Computed values

Compound & Symmetry & Case & Method & E$_{form}$ [eV] \\
\hline
GeSb2S4 & R3m & neutral H interstitial, 28-atom cell, from the pure elements & rev-vdW-DF2 & 0.54 \\